Compound  Space group  Functional  Speed of sound (longitudinal, polycrystalline) [km s⁻¹]  Transverse acoustic velocity vT in polycrystalline form [km s⁻¹]  ΘD (elastic) [K]
B1 CaPo  -  DFT (r2SCAN)  3.347  1.972  198.9
ZnTa2N4  Fd-3m  DFT (PBEsol)  6.264  3.519  512.6
CuAlGe  F-43m  PET-MAD-S 1.6 (machine-learned potential)  5.249  2.798  371.4
Sc6Pd2GaSn3  I4mm  DFT (PBEsol)  4.457  2.191  270.2
NaAg3ZrSe4  P-43m  Hartree-Fock  2.380  1.218  124.1
WRh2Co  Ama2  DFT (PBEsol)  5.935  3.233  455.7
BaSrCuAsO  Pm  DFT (PBEsol)  4.241  2.397  282.5
ZrNbIr10  C2/m  DFT (PBEsol)  5.508  3.179  429.3